Simulation summary

When a Ga DB (N_3 back-bonds) with added F, Si3N4 on polar GaN, near-interface (0.6 Å deep in GaN, interface 1, Ga-face (0001) GaN/Si3N4) is calculated with HISS (remark: one site in one model; shallow levels aren't counted; a lower structure may be missing), the lowest-energy charge state over the entire GaN bandgap is 0.00 e.